Within HSE06 hybrid DFT, F on O's site next to F on O's site in α-quartz SiO2 (P3221) (charge -1, spin 1/2, about C1 symmetry, nucleus: F with 1 Si at 1.58 Å, part of the defect, 3.09 Å from the atom with the most spin) (remark: this charge is never the stable one; in a test radical the isotropic part was over 25% off the all-electron value) is found to have a ¹⁹F hyperfine A-tensor eigenvalue with the smallest absolute value of -0.93 MHz, a middle-magnitude ¹⁹F HFC tensor principal component of 1.59 MHz, a largest-magnitude principal value of the ¹⁹F hyperfine tensor of -1.79 MHz and an A<sub>FC</sub>^core(¹⁹F) of -0.04 MHz.